At the MS2 level, a sheet of GeBiSbTe4 (remark: doubtful) shows a conduction band minimum below the vacuum level of 4.4 eV.
At the GGA-PBE level, NbAl5 (P6322) shows a unit cell dimension a of 5.007 Å, a lattice parameter c of 9.050 Å, a density ρ of 3.850 g/cm^3, an average nearest-neighbor distance ⟨d_NN⟩ of 2.810 Å, a d_min(Al–first shell) of 2.808 Å and a d_max from Al to its first coordination shell of 2.914 Å.